Simulation summary

At the BLYP level, tetragonal Au2MnMg(110) (P4/mmm, no. 123) (4.5 Å thin film) shows a WF of 3.37 eV.
According to r2SCAN meta-GGA, a neutral missing Tl atom (v_Tl) in orthorhombic Bi3TlCs4 (Pmm2, no. 25) (32-site supercell) has a density of states N(E) averaged over approximately E_F ± 0.4 eV of 0.448 states/eV per atom.
At the r2SCAN meta-GGA level, orthorhombic PdPt4Zr(010) (Cmcm, no. 63) (17.8 Å thin film) shows a WF of 4.71 eV.
At the v2-sregTM level, tetragonal SnInZn2Ba (P4/nmm, no. 129) shows a density of states N(E) averaged over approximately E_F ± 0.2 eV of 0.344 states/eV per atom.
At the DFT-LDA level, As substituting for Se in a sheet of Bi2S2Se (1 in 7) shows a theoretical largest spacing between adjacent energy levels near the Fermi level of 0.720 eV and a theoretical gap between the highest occupied and lowest unoccupied levels of 0.000 eV.
At the HSE06 hybrid DFT level, a neutral missing Se atom (v_Se) (site 1 of 2) in monoclinic Sc6SiAs2Se3 (C2/m, no. 12) (36-atom host supercell, chemical potentials taken from the elemental phases) (remark: doubtful: it includes the strain energy of another functional's geometry) shows a defect formation energy of 4.30 eV.
According to r2SCAN meta-GGA, hexagonal TiCuGe(11-20) (P6_3mc, no. 186) (8.1 Å thin film) has a theoretical bandgap of 0.00 eV.
At the r2SCAN meta-GGA level, Ni substituting for Ir (next to 12 Ir) in Ir7Ga (Fm-3m) (3.57% Ni) shows a density of states N(E) averaged over approximately E_F ± 0.4 eV of 0.792 states/eV per atom.
At the TASK level, monoclinic HfPbO3(010) (P2_1/m, no. 11) (10.3 Å thin film) shows an electron affinity χ of 1.05 eV.
At the RS-DDH level, chalcopyrite GaCuTe2 (I-42d, no. 122) shows a theoretical largest spacing between adjacent energy levels near the Fermi level of 1.078 eV and a theoretical gap between the highest occupied and lowest unoccupied levels of 1.078 eV. When it is measured, the band gap is 1.23 eV (chalcopyrite).
At the MS1 level, tetragonal Al5Co4Nb (P4/mmm, no. 123) shows a density of states N(E) averaged over approximately E_F ± 0.2 eV of 0.477 states/eV per atom.
At the PET-OMat-S (machine-learned potential) level, substitutional Sb on the Ir site (Sb_Ir) in A15 IrV3 (Pm-3n, no. 223) (1 in every 8 substituted) shows a substitution energy of 1.58 eV.